An O atom (of a hydroxyl; neighbours Ga at 2.18 Å (which has 5 O), In at 2.21 Å (6 O), In at 2.45 Å (4 O); H at 0.971 Å; 0.97 Å from the defect) at interstitial H (charge -1; as a hydroxyl; nearest metals Ga at 2.5 Å, In at 2.7 Å, Ga at 2.9 Å, In at 2.9 Å and Ga at 3.1 Å) in a-In–Ga–Zn–O with cation ratio In:Ga:Zn = 2:3:1 was studied in r2SCAN (remark: such values missed their lab check; a learned potential made the glass; metals trap two of the electrons, and in HSE06 such forms are almost never as stable as charge +1), where its ¹⁷O quadrupole coupling constant (C_Q) equals -6.31 MHz and its quadrupole asymmetry parameter η equals 0.08.
Within HSE06 on r2SCAN geometries, an O atom (bonded to 2 Ga and 1 Zn; 3.18 Å from the defect) at an O vacancy (charge 0; the missing O was bonded to 2 Ga and 1 Zn; nearest metals Zn at 1.6 Å, Ga at 1.7 Å, Ga at 1.7 Å, Ga at 3.2 Å and Ga at 3.7 Å) in Ga-Zn-O in the amorphous phase (Ga:Zn at. ratio 5:1) (remark: such values missed their lab check; a learned potential made the glass) is found to have a ¹⁷O quadrupole coupling constant (C_Q) of 6.04 MHz.
Within LAK on r2SCAN geometries, an O atom (bonded to 3 In and 1 Zn; 2.82 Å from the defect) at interstitial H (charge -1; as a hydroxyl; nearest metals Zn at 2.1 Å, Zn at 2.4 Å, In at 2.7 Å, In at 2.8 Å and In at 2.9 Å) in In-Zn-O in the amorphous phase (In:Zn at. ratio 2:1) (remark: such values missed their lab check; a learned potential made the glass; it may ionize in a larger cell; metals trap two of the electrons, and in HSE06 such forms are almost never as stable as charge +1) is found to have a ¹⁷O quadrupole coupling constant (C_Q) of -2.01 MHz.
An O atom (bonded to 2 In and 1 Ga; 3.50 Å from the defect) at an O vacancy (charge +2; the missing O was bonded to 1 In and 2 Ga; nearest metals In at 2.3 Å, Ga at 2.3 Å, Ga at 2.4 Å, In at 2.9 Å and In at 3.4 Å) in a-In–Ga–Zn–O with cation ratio In:Ga:Zn = 3:2:1 was studied in LAK on r2SCAN geometries (remark: such values missed their lab check; a learned potential made the glass; includes a lasting rearrangement of the glass), where its ¹⁷O quadrupole coupling constant (C_Q) equals 4.02 MHz.
An O atom (bonded to 1 In and 2 Ga; 3.08 Å from the defect) at an O vacancy (charge 0; the missing O was bonded to 1 In and 3 Ga; nearest metals Ga at 1.5 Å, Ga at 2.0 Å, Ga at 2.4 Å, In at 2.5 Å and Ga at 3.2 Å) in a-In–Ga–Zn–O with cation ratio In:Ga:Zn = 1:4:1 was studied in LAK on r2SCAN geometries (remark: such values missed their lab check; a learned potential made the glass), where its ¹⁷O quadrupole coupling constant (C_Q) equals 5.40 MHz.
An O atom (bonded to 4 In and 1 Zn; 3.46 Å from the defect) at an O vacancy (charge +2; the missing O was bonded to 2 In and 1 Zn; nearest metals Zn at 2.3 Å, In at 2.5 Å, In at 2.9 Å, Zn at 3.2 Å and In at 3.2 Å) in In-Zn-O in the amorphous phase (In:Zn at. ratio 5:1) was studied in LAK on r2SCAN geometries (remark: such values missed their lab check; a learned potential made the glass), where its ¹⁷O quadrupole coupling constant (C_Q) equals -1.90 MHz.
An O atom (bonded to 2 Ga and 2 Zn; 2.51 Å from the defect) at an O vacancy holding two H (charge 0; as two H on metals; the missing O was bonded to 2 Ga and 2 Zn; nearest metals Ga at 2.2 Å, Ga at 2.4 Å, Zn at 2.5 Å, Zn at 2.6 Å and Ga at 3.6 Å) in Ga-Zn-O in the amorphous phase (Ga:Zn at. ratio 2:1) was studied in LAK on r2SCAN geometries (remark: such values missed their lab check; a learned potential made the glass), where its ¹⁷O quadrupole coupling constant (C_Q) equals -3.12 MHz.
Within r2SCAN, an O atom (bonded to 3 Ga; to 4 Ga without the defect; 2.91 Å from the defect) at interstitial H (charge -1; as a hydroxyl; nearest metals Ga at 2.4 Å, In at 2.6 Å, Ga at 2.7 Å, Ga at 2.8 Å and Ga at 3.1 Å) in In-Ga-O in the amorphous phase (In:Ga at. ratio 1:2) (remark: such values missed their lab check; a learned potential made the glass; metals trap two of the electrons, and in HSE06 such forms are almost never as stable as charge +1; includes a lasting rearrangement of the glass) is found to have a ¹⁷O quadrupole coupling constant (C_Q) of 4.77 MHz and a quadrupole asymmetry parameter η of 0.31.
Within HSE06 on r2SCAN geometries, an O atom (bonded to 2 In and 1 Ga; 2.29 Å from the defect) at interstitial H (charge +1; as a hydroxyl; nearest metals In at 2.4 Å, In at 2.4 Å, In at 2.7 Å, Ga at 2.7 Å and Ga at 2.9 Å) in amorphous In-Ga oxide (In:Ga = 2:1) (remark: such values missed their lab check; a learned potential made the glass) is found to have a ¹⁷O quadrupole coupling constant (C_Q) of 6.19 MHz.
An O atom (bonded to 2 Ga and 2 Zn; 3.11 Å from the defect) at interstitial H (charge -1; as H on metal; nearest metals Zn at 1.7 Å, Zn at 1.7 Å, Ga at 3.1 Å, Ga at 3.2 Å and Ga at 3.4 Å) in Ga-Zn-O in the amorphous phase (Ga:Zn at. ratio 1:1) was studied in HSE06 on r2SCAN geometries (remark: such values missed their lab check; a learned potential made the glass; usually not the lowest form at this charge), where its ¹⁷O quadrupole coupling constant (C_Q) equals 3.60 MHz.
Within r2SCAN, an O atom (bonded to 1 Ga and 3 Zn; 2.81 Å from the defect) at an O vacancy holding one H (charge +1; as H on metal; the missing O was bonded to 4 Zn; nearest metals Zn at 1.7 Å, Zn at 2.0 Å, Zn at 2.2 Å, Zn at 2.7 Å and Zn at 3.2 Å) in amorphous Ga-Zn oxide (Ga:Zn = 1:2) (remark: such values missed their lab check; a learned potential made the glass) is found to have a ¹⁷O quadrupole coupling constant (C_Q) of -3.28 MHz and a quadrupole asymmetry parameter η of 0.72.
Within HSE06 on r2SCAN geometries, an O atom (bonded to 3 Ga; 3.68 Å from the defect) at interstitial H (charge -1; as H on metal; nearest metals Ga at 1.5 Å, Ga at 2.6 Å, Ga at 3.4 Å, Ga at 3.4 Å and Ga at 3.5 Å) in Ga2O3 in the amorphous phase (remark: such values missed their lab check; a learned potential made the glass; usually not the lowest form at this charge) is found to have a ¹⁷O quadrupole coupling constant (C_Q) of 5.44 MHz.